Calculated properties

r2SCAN ΔSCF run on ZrHfO4 (Pc), N_O–Sr_Hf center, polar orthorhombic phase, Hf and Zr in alternate (001) planes, charge +1, on the O site with 2 Hf at 2.04 to 2.13 Å and 1 Zr at 2.17 Å, atom: Sr with 7 O at 2.27 to 2.81 Å and 1 N at 2.41 Å, part of the defect (remark: such values missed their lab check, which had only other elements) finished: Sr 3d XPS chemical shift vs. Sr on the Hf site (q = -2) = 1.21 eV, initial-state component of the Sr 3d XPS chemical shift, referenced to strontium substituting for hafnium in the -2 charge state = 1.23 eV, final-state contribution to the Sr 3d core-level shift relative to Sr on the Hf site in charge state -2 = -0.02 eV
HSE06 hybrid DFT run on alpha-quartz GeO2 (P3121), Al on Ge's site next to Y on Ge's site, charge -1, spin 1/2, about C1 symmetry, nucleus: Ge with 4 O at 1.71 to 1.75 Å, 3.58 Å from the atom with the most spin (remark: the isotropic part lacks core polarization) finished: ⁷³Ge A-tensor principal component with the smallest absolute value = 1.82 MHz, ⁷³Ge A-tensor principal component (second largest in magnitude) = 1.85 MHz, ⁷³Ge A-tensor eigenvalue of largest magnitude = 1.95 MHz
r2SCAN molecular dynamics run on initially bare TiN(100), after 2.8 exchanges per nm² of N for 3 Cl, one impact of a neutral 25 eV Ar atom, incident along the normal, aimed at a point 0.1 Å from the highest Ti atom, on a line that passes 0.10 Å from Ti at the top and 0.09 Å from N 1.9 Å below the top, slab at 0 K, depths below the host's highest atom, negative above it (remark: one trajectory, not a mean) finished: potential energy gain after 1.2 fs = -0.02 eV, potential energy gain after 7.1 fs = -0.05 eV, potential energy gain after 13 fs = 0.00 eV, potential energy gain after 18.9 fs = 0.83 eV, potential energy gain after 26.2 fs = 11.06 eV, potential energy gain after 28.8 fs = 16.01 eV
TASK run on an O vacancy with added H near the interface of orthorhombic Hf0.5Zr0.5O2(100) on amorphous SiO2, 1.9 Å into the amorphous SiO2 from interface 1 (remark: one site in one model; a metastable level in HSE06; the passivant doesn't stay bonded at the defect; the same calculation in HSE06 missed its lab check) finished: (+1/0) charge transition level above the VBM of orthorhombic Hf0.5Zr0.5O2 = 5.15 eV
ωB97X-V run on saddle point for the gas-phase W(CH3O)Cl5 + CH3OH → W(CH3O)2Cl4 + HCl protonolysis reaction, on the singlet surface finished: distance between the W and Cl atoms of the bond being broken = 3.12 Å, Mayer bond order of the breaking W–Cl bond = 0.40, distance between the H and O atoms of the bond being broken = 1.07 Å, Mayer bond order of the breaking H–O bond = 0.64, forming W–O bond length = 2.13 Å, Mayer bond order of the incipient W···O bond = 0.56
rev-vdW-DF2 run on Co(tmeda)Cl2 adsorbed on Co/Si-terminated CoSi(100) precovered with 5.1 CH3 per nm², 1.56 nm² cell, tmeda: tetramethylethylenediamine (remark: this method missed its lab check on clean surfaces) finished: adsorption energy, with more negative values meaning stronger binding = -1.94 eV, shift in adsorption energy vs. the clean surface (positive if weaker) = 1.78 eV
r2SCAN+rVV10 run on O-covered Au(111) at a coverage of 10.3 O atoms/nm², starting from the clean surface, periodic surface cell, 0.87 nm² in area (remark: a rebuilt layer, which a real surface needn't reach; from a provisional projection) finished: average O–Au ICOHP of added O bonded to 3 Au = -2.92 eV, ICOBI bond index of the O–Au bonds, averaged over added O with Au coordination number 3 = 0.40
DFT (PBEsol) run on monolayer SnTe in the SnS structure, at +4% strain along the armchair axis with the other axis held, in a form that is relaxed from a start with the two planes slid opposite ways, and the metals close together between the chalcogens, on the polar form's lattice (remark: not checked against measurements) finished: energy relative to the polar phase = 184.60 meV per 4-atom cell
r2SCAN ΔSCF on r2SCAN+rVV10 geometries run on clean bixbyite In2O3(111) surface, I atom (bonded to 2 In of the surface) of reacted SiH2I2 (split into H2ISi (on O) and I (on In)), at a coverage of 0.56/nm² (remark: its lab check passed, but had no case like this; other products may be lower) finished: I 3d5/2 core-level binding energy (CLBE, from the surface's pre-adsorption vacuum level, aligned to one measured peak) = 624.54 eV
DFT (PBEsol) run on TiSi2 (Fddd), randomly distributed substitutional F on Si sites, Si-site fraction 18%, overall site fraction 11.9/100 (remark: the lattice partly rebuilt itself on relaxing) finished: density of states at the Fermi level = 0.49 states/(eV atom)
r2SCAN+rVV10 run on 3-atom indium cluster supported on monolayer SnS2 in the 1T phase, lowest-energy flat-lying configuration finished: r_min(In-In) within the cluster = 3.88 Å, shortest interatomic distance to S in the surface = 2.83 Å, qB(cluster) = 1.91 e, cluster net spin magnetic moment from Hirshfeld analysis = 0.0 μB, cluster adhesion energy referenced to the unrelaxed gas-phase cluster in its supported shape (positive means bound) = 5.16 eV
r2SCAN meta-GGA run on MoN (Pnma), O bound to the N vacancy, O coordinated by 6 Mo and 3 N finished: shortest oxygen-molybdenum distance = 2.22 Å, shortest oxygen-nitrogen distance = 2.79 Å, off-centre distance of oxygen from the closest ideal nitrogen site (vacated) = 0.07 Å
DD-PBE0 on HSE06 geometries run on monoclinic ZrO2 (P2_1/c), Nb_Zr–Sr_Zr center, charge 0, spin 1/2, about C1 symmetry, nucleus: Zr with 7 O at 2.04 to 2.32 Å, 3.91 Å from the atom with the most spin (remark: this charge is never the stable one; the isotropic part is numerically unsure by about 3 MHz; the isotropic part lacks core polarization) finished: isotropic hyperfine parameter a for zirconium-91 = -7.23 MHz
DFT (PBEsol) run on perovskite CaTiO3:In,Nb (1 In_Ti + 1 Nb_Ti per 8 f.u.), relaxed to zero stress, lowest-energy configuration sampled, SG P1 (remark: not checked against measurements) finished: theoretical band-gap energy = 2.21 eV
RPBE//rev-vdW-DF2 run on reaction Ti(N(CH3)2)4(g) + SiH3CH3(g) → TiSi(s) + 4 CH3NCH2(g) + 3 H2(g) + CH4(g) (remark: this method missed its lab check, putting depositions too far uphill) finished: ZPE-uncorrected reaction energy (electronic energies only) = 3.73 eV, free energy change of the reaction at 200 °C, 1 bar of each gas = -0.72 eV, free energy change of the reaction at 300 °C, 1 bar of each gas = -1.51 eV, free energy change of the reaction at 400 °C, 1 bar of each gas = -2.31 eV
rev-vdW-DF2//r2SCAN+rVV10 run on α-AlF3(01-12) carrying one AlF3 adspecies, ligand transfer F* + Hhfac → hfac* + HF, which hands hfac to the added Al atom (originally bonded to 5 F), periodic surface cell, 1.92 nm² in area (remark: not checked against measurements; the product has a lower form) finished: energy change of reaction, separated reactants to products after desorption = 0.77 eV, desorption energy of the gaseous reaction product = 0.25 eV
PBEsol on r2SCAN geometries run on W(001)/orthorhombic Hf0.5Zr0.5O2/W(001) stack with 6.0 extra O atoms per nm², interstitial F (2.5 Å into the orthorhombic Hf0.5Zr0.5O2 from the electrode's outer plane that the polarization points towards; nearest its centre are F at 0.0 Å, Zr at 2.1 Å and Zr at 2.1 Å) in a stack (remark: atoms' shifts narrowly missed their lab check; one small model of the interface; the stack has a lower, rebuilt form; includes a wider rearrangement of the stack) finished: initial-state Zr 3d BE shift due to the defect for the atom with the lower of 2 distinct values 2.1 Å from its center = -0.19 eV, initial-state ΔBE(Zr 3d) due to the defect (single atom, higher ΔBE of 2 site types 2.1 Å from defect center) = 0.09 eV, defect-induced initial-state ΔEB(O 1s) for one atom at a distance of 2.5 Å from the defect center = -0.11 eV, mean defect-induced chemical shift of the oxygen 1s binding energy (initial state, 2 atoms at 2.6 Å from the defect centre) = -0.10 eV, defect-induced initial-state ΔEB(O 1s) for one atom at a distance of 2.7 Å from the defect center = -0.29 eV, initial-state O 1s BE shift due to the defect for the atom with the lower of 2 distinct values 2.8 Å from its center = -0.42 eV
r2SCAN meta-GGA run on Ge at the Σ11 (113)[1-10] symmetric tilt grain boundary in fcc Rh, substituting on the most open Rh site, one solute atom per 0.84 nm² (remark: this method missed its lab check) finished: segregation energy relative to a substitutional site in bulk Rh (negative = favorable segregation) = -0.03 eV
r2SCAN+rVV10 run on SiHMe3 adsorbed on GaN(0001), with OH on three in four of the top Ga atoms and H2O on the rest, molecularly adsorbed at 0.95 per nm² (remark: not checked against measurements; the slab has an unscreened polarization field; the surface is metastable, as it has a lower form) finished: Ead (negative values indicate attraction to the surface) = -0.36 eV
r2SCAN meta-GGA run on PtSi (Pnma), substrate-free layer, 1.45 nm thick, parallel to the (010) plane, decomposed using atomic-sphere projections, conduction along [100] at 300 K, film of 8 atomic planes finished: relative contribution of atomic layer 1 from the top (platinum and silicon) to the ballistic conductance = 16.2 %, relative contribution of atomic layer 2 from the top (platinum and silicon) to the ballistic conductance = 12.0 %, relative contribution of atomic layer 3 from the top (platinum and silicon) to the ballistic conductance = 11.3 %, relative contribution of atomic layer 4 from the top (platinum and silicon) to the ballistic conductance = 10.5 %
vdW-DF2 run on Pt(MeCp)Me3 adsorbed on θ-TaN(0001), with a full layer of NH in the places of the next N, molecularly adsorbed at 1.12 per nm² (remark: not checked against measurements; an idealized termination) finished: Ead (negative values indicate attraction to the surface) = -0.63 eV
r2SCAN+rVV10 run on amorphous SiO2 with 4.1 OH per nm², reaction O-H* + O-Ta(NMe2)4* → (O)2Ta(NMe2)3* + HNMe2 (later ligand exchange; following O-H* + Ta(NMe2)5 → O-Ta(NMe2)4* + HNMe2; the grafted Ta is bonded to one O of the surface), 1.45 nm² cell (remark: this method missed its lab check on barriers; one patch of a glass that a learned potential made; the saddle may be that of another motion) finished: reaction barrier = 0.30 eV, ΔE‡_rev (adsorbed products) = 1.05 eV, overall energy barrier including desorption (largest rise from any state to a later one) = 0.89 eV
LAK with a full core hole on r2SCAN geometries run on amorphous In-Ga-O with In:Ga = 2:1, O atom (neighbours Ga at 1.95 Å (which has 4 O), In at 2.23 Å (6 O), In at 2.24 Å (5 O), In at 2.35 Å (6 O); 2.42 Å from the defect) at an O vacancy (charge 0; the missing O was bonded to 2 In and 1 Ga; nearest metals In at 1.9 Å, In at 2.1 Å, Ga at 2.2 Å, In at 3.6 Å and In at 3.6 Å), spectrum broadened by 1 eV, photon energies calibrated using the experimental ZnO peak (remark: such values missed their lab check; a learned potential made the glass; it may ionize in a larger cell) finished: X-ray absorption onset E_onset at the O K edge (0.25 Mb criterion) = 531.30 eV, O K-edge XAS centroid (528–548 eV) = 538.12 eV, location of the 1st of 2 maxima in the O K-edge absorption cross-section = 533.4 eV, E_peak (O K-edge XAS, 2nd of 2 peaks) = 539.0 eV
PBEsol on HSE06 geometries run on Si, Ge_Si–S_Si center, charge +1, spin 1/2, about C3v symmetry, nucleus: Ge with 3 Si at 2.36 Å, part of the defect and with the most spin finished: integrated spin magnetization in the atom's Voronoi volume = 0.226 electrons
ωB97M-V/C-PCM//B3LYP-D4 run on aqueous cleavage of the Si-O bond of Si(OH)-O at a corner of the prism Si6O9, on the edge between its two triangles, whose other corners bear H (a cluster model of SiO2) by water (helped by H3PO4), 1 M etchant, 3 more waters treated explicitly, associative channel (remark: this method missed its lab check) finished: Gibbs free energy change from the separated reactants to the product complex at 25 °C = 25.1 kJ mol⁻¹
ωB97M-V//r2SCAN+rVV10 run on HfF4(-111), reaction Hf(CH3)2* + F* + Al(CH3)3(g) → Hf(CH3)3* + AlF(CH3)2(g) at a top Hf atom (originally bonded to 6 F), 1.78 nm² cell (remark: not checked against measurements) finished: reaction energy ΔE for taking up the ligand = 1.00 eV
HSE06 on r2SCAN geometries run on amorphous In-Ga-O with In:Ga = 3:1, O atom (bonded to 2 In and 2 Ga; 3.70 Å from the defect) at an O vacancy holding one H (charge -1; as H on metal; the missing O was bonded to 4 In; nearest metals In at 1.7 Å, In at 2.3 Å, In at 2.4 Å, In at 2.7 Å and In at 3.2 Å) (remark: such values missed their lab check; a learned potential made the glass; it may ionize in a larger cell; metals trap two of the electrons, and in HSE06 such forms are almost never as stable as charge +1) finished: ¹⁷O quadrupolar coupling constant C_Q = -2.60 MHz
HSE06 on r2SCAN geometries run on amorphous In-Zn-O with In:Zn = 1:2, O atom (bonded to 2 In and 2 Zn; 3.63 Å from the defect) at an O vacancy (charge +2; the missing O was bonded to 4 Zn; nearest metals Zn at 2.0 Å, Zn at 2.4 Å, Zn at 2.8 Å, Zn at 2.8 Å and Zn at 3.1 Å) (remark: such values missed their lab check; a learned potential made the glass; includes a lasting rearrangement of the glass) finished: ¹⁷O quadrupolar coupling constant C_Q = 1.31 MHz
DFT-LDA run on polar orthorhombic (Pca21) Hf0.5Zr0.5O2 with Y on 6.25% of the cation sites and Ta on 6.25% of the cation sites, (001) film, 0% biaxial strain, Hf14Zr14Y2Ta2O64 SQS cell, homogeneous polarization switching via the tetragonal phase (remark: the same calculation in r2SCAN+rVV10 missed its lab check; real films switch at far lower fields) finished: homogeneous-switching coercive field from the path's steepest slope, forward = 12.8 MV/cm, intrinsic coercive field for backward switching, from the steepest slope of the energy path = 12.0 MV/cm
HSE06 hybrid DFT run on beta-SiC, Sn_C, net charge: +2, number of unpaired electrons: 2 (remark: rough, as its electronic state depends on the k-points) finished: shortest Sn–Si interatomic distance = 2.33 Å, spring constant for stretching between tin and the closest silicon atom = 15.6 eV/Å², d(Sn–Si) for the 2nd–4th nearest Si atoms = 2.33 Å, Sn–Si stretching force constant for the 2nd to 4th nearest Si atoms = 13.6 eV/Å²
r2SCAN with half a core hole run on In-Ga-Zn oxide (amorphous, 1:3:6 metal atomic ratio), O atom (of a hydroxyl; neighbours Ga at 1.93 Å (which has 4 O), Ga at 1.98 Å (4 O); H at 0.975 Å; 0.98 Å from the defect) at interstitial H (charge +1; as a hydroxyl; nearest metals Ga at 2.4 Å, Ga at 2.5 Å, Zn at 2.8 Å, In at 3.4 Å and Zn at 3.5 Å), spectrum broadened by 1 eV, photon energies calibrated using the experimental ZnO peak (remark: such values missed their lab check; a learned potential made the glass) finished: X-ray absorption onset E_onset at the O K edge (0.25 Mb criterion) = 534.56 eV, O K-edge XAS centroid (528–548 eV) = 540.18 eV, location of the 1st of 3 maxima in the O K-edge absorption cross-section = 537.5 eV, E_peak (O K-edge XAS, 2nd of 3 peaks) = 543.8 eV, O K-edge absorption peak energy (3rd of 3 peaks) = 546.9 eV
PW6B95-D3(BJ)//ωB97X-D3(BJ) run on reactant complex of the gas-phase oxidative addition Rh(hfac)(CO) + H2O → RhH(hfac)(OH)(CO), singlet; hfac: hexafluoroacetylacetonate (remark: not checked against measurements) finished: relative enthalpy ΔH at 298 K (isolated reactants taken as zero) = -106.8 kJ mol⁻¹